Q: What does HSE06 on r2SCAN geometries give for an In atom (bonded to 5 O; to 6 O without the defect; 3.00 Å from the defect) at interstitial H (charge -1; as a hydroxyl; nearest metals In at 2.6 Å, In at 2.7 Å, In at 3.0 Å, In at 3.1 Å and In at 3.2 Å) in glassy In2O3 (remark: such values missed their lab check, which had only other elements; a learned potential made the glass; it may ionize in a larger cell; metals trap two of the electrons, and in HSE06 such forms are almost never as stable as charge +1; includes a lasting rearrangement of the glass; the sign means little, as η is near 1)?
A: The ¹¹⁵In quadrupole coupling C_Q (eQV_zz/h) is -279 MHz.

Q: What does transition-state theory on optB88-vdW//r2SCAN+rVV10 give for tetrakis(dimethylamido)hafnium adsorbed on a full inhibitor layer of trimethoxy(propyl)silane (bound by Si(nPr)(OMe)3 → SiC6H15O3* + ½ H2; 1.9 per nm²), less one molecule per cell, on bare Ru(0001) (1.57 nm² cell, gas at 10 Pa) (remark: not checked against measurements; with estimated vibrations)?
A: The log10 θ_mol,eq (fractional, non-reactive) at 250 °C is -3.1.

Q: What does r2SCAN give for an O atom (bonded to 3 Ga; 3.69 Å from the defect) at interstitial H (charge +1; as a hydroxyl; nearest metals Ga at 2.4 Å, Ga at 2.4 Å, Ga at 2.7 Å, Ga at 2.7 Å and Ga at 2.7 Å) in amorphous Ga2O3 (remark: not checked against measurements; a learned potential made the glass; without the cell's charged background, about 0.2 eV higher per unit of positive charge; with the core hole its sign may differ)?
A: The O 1s BE shift (initial state only) vs. mean O BE of the defect-free film is 0.36 eV and the ΔEB(O 1s, initial state) with respect to the same site in the defect-free cell is 0.24 eV.

Q: What does HSE06//r2SCAN+rVV10 give for F-substituted α-cristobalite SiO2(101) (4.9 F/nm² before substitution, 1.8 O/nm² removed, 2 F added per O removed) (1.63 nm² cell)?
A: The E_VBM − E_vac for the upper half of the slab is -10.44 eV and the E_CBM − E_vac for the slab's top half is -2.09 eV.

Q: What does r2SCAN+rVV10 give for the reaction P=O + NH3 → P(NH2)-OH of one molecule with one P=O bond in amorphous phosphosilicate with a 1:8 phosphorus-to-silicon atom ratio (represented by Si32P4O74) (at one 1.45 Å bond picked for a low transition state, with the attacked P bonded to 4 O, and the double bond's O to 1 P, in the product) (remark: the glass is a bond-switching model)?
A: The partial charge of the attacked phosphorus from Bader analysis is 3.71 e, the Bader charge of the double-bond O is -1.38 e, the net Bader charge on the reacting molecule's N is -1.51 e and the Bader charge on the transferred H atom is 0.64 e.

Task: estimate the LDA on r2SCAN+rVV10 geometries result for a freestanding HfO2 membrane with (101) faces and 5 cation layers, derived from the tetragonal P42/nmc polymorph (indexed on a 3.6 × 3.6 × 5.2 Å cell, bare) (remark: not checked against measurements; it may have no barrier to the lower form; only metastable).
Answer: surface energy γ (mean of both faces) 1.48 J m-2, energy with respect to the bulk monoclinic (P21/c) phase 526.8 meV per cation and absolute difference in E_vac between the top and bottom surfaces 0.00 eV

Q: What does r2SCAN give for a Si dangling bond (backed by three Si, a centre of the Pb family) with added F near the interface of SiO2 on Si(001) (model 3) (0.9 Å into the Si from interface 1) (remark: one site in one model; the site was built around H, so may be tight; a lower structure may be missing; not checked against measurements)?
A: The passivation energy relative to F2 molecules (negative if exothermic) with the Fermi level at Si midgap is -4.89 eV and the passivation energy with HF, releasing 1/2 H2 (negative if exothermic, Fermi level at Si midgap) is -2.08 eV.

Task: estimate the PBE0-D3(BJ)//ωB97X-D3(BJ) result for the dissociation of gaseous Ru(CO)(PF3) into Ru(PF3) and CO (remark: not checked against measurements; a ground state's spin is unsure).
Answer: BDE at 0 K 1.92 eV

Q: What does PBE0-D3(BJ)//ωB97X-D3(BJ) give for the gas-phase dissociative electron attachment e⁻ + n-C3F7 → C2F5 + CF2⁻ (parent molecule: heptafluoropropyl radical) (remark: not checked against measurements)?
A: The thermochemical threshold at 0 K is 2.10 eV.

Task: estimate the r2SCAN+rVV10 result for the etch step *CuF + *F → CuF2(g) (the Cu is an adatom, and takes F from the terrace) on Cu(100) + 3.9 F nm⁻² (terrace) (1.01 nm² cell).
Answer: Bader charge of the reacting F atom at the transition state -0.72 e

Q: What does r2SCAN+rVV10//rev-vdW-DF2 give for adsorbed Si3H8 + adsorbed Cl → adsorbed SiH3SiH2SiH2 + adsorbed HCl on Si-terminated CoSi2(111) (remark: the same calculation in rev-vdW-DF2 missed its lab check; an adsorbed state has a lower form, perhaps behind a barrier; a lower path, on which other bonds change too, may exist; a lower minimum lies just before the saddle; DFT didn't follow the whole path)?
A: The ΔE‡ from the separately adsorbed reactants is 0.87 eV.

Q: What does harmonic transition-state theory on optB88-vdW//rev-vdW-DF2 give for scission of surface-bound Rh(C2H4)2 into surface-bound Rh(C2H4) and C2H4 on Rh(211) (remark: the same calculation in rev-vdW-DF2 missed its lab check on barriers; a pose with a barely broken bond is lower; the barrier may be too low, as DFT didn't follow the whole path; an earlier saddle may be higher)?
A: The log10(k1/s⁻¹), forward step, T = 200 °C is 7.9, the log10(k1/s⁻¹), forward step, T = 300 °C is 8.7 and the log10(k1/s⁻¹), forward step, T = 400 °C is 9.3.

Q: What does ωB97X-D3(BJ) give for the homogeneous gas reaction TaBr5 + SiCl3 → TaBr4 + SiBrCl3 (abstraction route)?
A: The 298 K reaction entropy at 1 bar is 5.5 J/(mol K) and the ΣZPE(products) − ΣZPE(reactants) is 1.9 kJ/mol.

Q: What does r2SCAN+rVV10 give for Ba-doped, O-deficient tetragonal Hf0.5Zr0.5O2 (P42/nmc) with Ba on 3.12% of cation sites and compensating vacancies on 1.56% of O sites (clamped to the polar phase's (111) plane at -3% biaxial strain, in its own lowest orientation, one quasi-random Zr16Hf15BaO63 cell) (remark: the tetragonal cell is distorted, and is tetragonal only on average)?
A: The volume per cation is 34.47 Å³ and the mean in-plane stress (tensile positive) is 0.0 GPa.

Q: What does r2SCAN give for a Zn atom (bonded to 4 O; 2.84 Å from the defect) at interstitial H (charge -1; as H on metal; nearest metals Zn at 1.7 Å, Zn at 1.7 Å, Zn at 2.6 Å, Zn at 2.8 Å and Zn at 3.3 Å) in amorphous InGaZnO4 (remark: not checked against measurements; a learned potential made the glass; usually not the lowest form at this charge; includes a lasting rearrangement of the glass; without the cell's charged background, about 0.2 eV higher per unit of positive charge; with the core hole its sign may differ)?
A: The Zn 1s BE shift (initial state only) vs. mean Zn BE of the defect-free film is -0.63 eV and the ΔEB(Zn 1s, initial state) with respect to the same site in the defect-free cell is -0.10 eV.

Task: estimate the RPBE result for NiAl(110) / TaN(0001) (WC type, Ta-terminated) coincidence interface containing interstitial F (one solute atom per 1.51 nm², matched at 13:20 surface cells, rotated by 16.1°, TaN strained by 1.5% and -0.6%) (remark: the same calculation in r2SCAN missed its lab check; an idealized interface, with no sites tried inside the TaN; the conductor would break within itself first).
Answer: change in ideal work of separation per segregant atom, Rice-Wang thermodynamic model, segregant on the TaN fracture surface (negative if embrittling) -3.52 eV

Task: estimate the r2SCAN result for an O atom (bonded to 2 In and 2 Zn; 2.85 Å from the defect) at interstitial H (charge -1; as H on metal; nearest metals Ga at 1.6 Å, Zn at 2.1 Å, In at 3.1 Å, Zn at 3.2 Å and In at 3.3 Å) in a-In–Ga–Zn–O with cation ratio In:Ga:Zn = 3:1:2 (remark: not checked against measurements; a learned potential made the glass; usually not the lowest form at this charge; includes a lasting rearrangement of the glass; without the cell's charged background, about 0.2 eV higher per unit of positive charge; with the core hole its sign may differ).
Answer: O 1s BE shift (initial state only) vs. mean O BE of the defect-free film -0.12 eV and ΔEB(O 1s, initial state) with respect to the same site in the defect-free cell -0.10 eV

Q: What does rev-vdW-DF2 on r2SCAN+rVV10 geometries give for the reaction Si-C + HCl → Si-Cl + H-C of one molecule with one Si-C bond in organosilicate glass (SiCOH) with CH2 as a quarter of its bridges (modelled as Si32C16O48H32) (at one 1.87 Å bond picked for a low transition state, with the attacked Si bonded to 2 O and 2 C, and the leaving C to 2 H and 2 Si at angles of 108°, 108° and 120° to the bond) (remark: not checked against measurements; the glass is a bond-switching model)?
A: The ΔE(free molecule + empty glass → pre-reaction complex) is -0.26 eV.

Q: What does r2SCAN+rVV10 with PBEsol's Born charges and ε∞ give for rutile-phase TiO2 with 1 substitutional Te on the Ti sublattice per 16-formula-unit supercell (stress-free, space group Fmm2, the ideal rutile cell's axes a ≤ b, single domain at 0 K and fixed strain) (remark: this method missed its lab check; a very soft mode makes the permittivity uncertain along one axis; functionals disagree on how polar it is; the cell is polar, so this may be a frozen ferroelectric's response; its symmetry isn't settled; undoped rutile TiO2 comes out much too soft)?
A: The lowest principal value of the static dielectric constant κ is 190, the middle eigenvalue of the static dielectric tensor is 1370 and the lower bound on the highest principal static permittivity is 690.

Task: estimate the ωB97M-V//PBE0-D3(BJ) result for the gas-phase reaction MgCp(vinyl) → MgCp + vinyl (remark: not checked against measurements).
Answer: BDE at 298 K 313.2 kJ/mol, reaction Gibbs free energy at 298 K and 1 bar 270 kJ/mol, reaction Gibbs free energy at 500 K and 1 bar 239 kJ/mol and reaction Gibbs free energy at 700 K and 1 bar 208 kJ/mol

Task: estimate the PBEsol result for GaN (wurtzite), Gd content 8.33% of cation sites ((0001) film at -1% biaxial strain, one quasi-random Ga44Gd4N48 cell) (remark: not checked against measurements).
Answer: lattice parameter a 3.207 Å and unit-cell parameter c 5.262 Å

Task: estimate the transition-state theory on rev-vdW-DF2//r2SCAN+rVV10 result for the reaction Mo(PhEt)2 → C16H19Mo* + H* (by C-H scission, on the surface's metal atoms; Mo(PhEt)2 = bis(ethylbenzene)molybdenum) at a full inhibitor layer of trimethoxy(propyl)silane (bound by Si(nPr)(OMe)3 → SiC5H13O2* + CH3O*; 1.7 per nm²), less one molecule per cell, on clean TiN(100) (1.78 nm² cell, gas at 10 Pa) (remark: not checked against measurements; an unconfirmed saddle; its electronic state is in doubt; with estimated vibrations).
Answer: Arrhenius activation energy for reaction from the adsorbed state (250 °C) 1.12 eV, log10 of the first-order rate constant for reaction of the adsorbed species, in s⁻¹, at 250 °C 2.1, log10 of the back-reaction rate constant in s⁻¹ at 250 °C -0.9 and base-10 logarithm of the reactive sticking coefficient, 250 °C -9.7

Task: estimate the harmonic transition-state theory on RPBE//rev-vdW-DF2 result for the reaction SiBr4* → SiBr3* + Br* on Si-terminated hexagonal MoSi2(10-11) (remark: the surface itself rearranges; the reactant is unbound in this method, so this means little).
Answer: log10(k1/s⁻¹), forward step, T = 200 °C 4.2, log10(k1/s⁻¹), forward step, T = 300 °C 5.7 and log10(k1/s⁻¹), forward step, T = 400 °C 6.8

Q: What does r2SCAN on r2SCAN+rVV10 geometries give for a C atom (in CO; bonded to O, and to 3 Mo of the surface; one of 2 alike) of the adsorbed product of the step Co(C5H5)(CO)* → Co(C5H5)* + CO* (earlier: CoCp(CO)2 dissociates at its bond to CO) on adsorbate-free Mo (110) facet (coverage 0.89 per nm²) (remark: the product may have lower forms)?
A: The ground-state QTAIM charge of C is 0.05 e, the final-state Bader charge of C, including the core-hole charge is -0.53 e, the adsorbate Bader electron gain in the core-hole state (overstates charge transfer) is 1.11 and the CLS_max − CLS_min for C 1s over like atoms (initial state) is 0.07 eV.

Task: estimate the ωB97M-V//ωB97X-D3(BJ) result for the gas-phase dissociative electron attachment e⁻ + HfMeCl3 → HfMeCl2⁻ + Cl (remark: not checked against measurements).
Answer: thermochemical threshold at 0 K 4.39 eV

Task: estimate the r2SCAN result for an O vacancy with added H near the interface of amorphous SiO2 on amorphous InGaZnO4 (3.3 Å into the amorphous InGaZnO4 from interface 1) (remark: one site in one model; shallow levels aren't counted; the passivant doesn't stay bonded at the defect; includes a wider rearrangement of the stack; its depth differs with its charge).
Answer: stable charge state across the a-InGaZnO4 band gap 3 e

Q: What does r2SCAN + SOC + Boltzmann transport with a constant mean free path give for Nb5N6 in No. 193 (r2SCAN structure) (remark: not checked against measurements)?
A: The Δρ⊥/ρ0 (orbital, averaged over three axes, Bλ = 100 T·nm) is 2.5 %, the Δρ⊥/ρ0 (orbital, averaged over three axes, Bλ = 1000 T·nm) is 54 %, the longitudinal orbital MR (three-axis average, field × mean free path = 100 T nm) is 0.79 % and the longitudinal orbital MR (three-axis average, field × mean free path = 1000 T nm) is 15 %.

Q: What does r2SCAN+rVV10 give for w-SiC with a 180° domain wall on (21-30) (an IDB* with a kink every 2½ cells, whose step moves those kinks, at -4% biaxial strain across the polar axis) (remark: this method missed its lab check)?
A: The excess length normal to the domain wall is 2 pm.

Task: estimate the LDA result for Ruddlesden-Popper Sr3Zr2O7 (stress-free, space group Cmc21, the ideal Ruddlesden-Popper cell's axes a ≤ b, single domain at 0 K and fixed strain) (remark: not checked against measurements).
Answer: static dielectric constant ε0 in the a direction 29.3, static permittivity in the b direction 29.3 and c-axis static κ 18.0

Task: estimate the transition-state theory on r2SCAN-D4//PBE0-D3(BJ) result for the gas-phase reaction SbH3 + NH3 → SbH2(NH2) + H2 (remark: not checked against measurements; the barrier from the reactants' complex may be much higher).
Answer: log10(k′/s⁻¹), with k′ the pseudo-first-order rate constant at 100 Pa co-reactant and 200 °C -15.2, log10(k′/s⁻¹), with k′ the pseudo-first-order rate constant at 100 Pa co-reactant and 300 °C -11.9 and log10(k′/s⁻¹), with k′ the pseudo-first-order rate constant at 100 Pa co-reactant and 400 °C -9.6

Q: What does LDA give for Pca2₁ ZrO2 with 6.25% Ti on the cation sites (stress-free, one quasi-random Zr30Ti2O64 cell)?
A: The average clamped static dielectric constant is 26.5, the static dielectric tensor component ε11 at fixed strain, with 1 along the long axis a is 22.7, the ε22^S (static) is 29.3 and the ε33^S (static, polar axis c) is 27.5.

Q: What does HSE06 on r2SCAN+rVV10 geometries give for polar orthorhombic (Pca21) ZrO2 with Sc on 6.25% of the cation sites and compensating vacancies on 1.56% of the O sites ((001) film at +2% biaxial strain, one quasi-random Zr30Sc2O63 cell, uniform polarization reversal with the polar and spacer layers swapping roles)?
A: The calculated Eg (at the transition state) is 5.07 eV.